Calculated properties

Compound & System & Method & Remark & k$_{iz}$ (Maxwellian, T$_{e}$ = 2 eV) [m³/s] & k$_{iz}$ (Maxwellian, T$_{e}$ = 3 eV) [m³/s] & k$_{iz}$ (Maxwellian, T$_{e}$ = 5 eV) [m³/s] & k$_{iz}$ (Maxwellian, T$_{e}$ = 10 eV) [m³/s] \\
\hline
gaseous MoOCl2 & name: dichlorooxomolybdenum & binary-encounter-Bethe (BEB) theory on G0W0 levels//ωB97X-D3(BJ) & not checked against measurements & 2.5e-16 & 2.3e-15 & 1.6e-14 & 8.8e-14 \\